DFT results

ordered Mg0.25Zn0.25Cd0.5Te (Pm, monoclinic)
functional: LDA+U
hole effective mass (harmonic mean over directions): 0.253 m₀
Hill shear modulus: 15.73 GPa
Hill Young's modulus EH: 42.31 GPa
highest zone-center phonon frequency of the computed cell: 264.1 cm-1
mixing energy relative to MgCdTe2 and ZnCdTe2 in the Pmc21 structure: 5.407 meV atom⁻¹
polycrystalline Poisson's ratio ν (Hill average): 0.345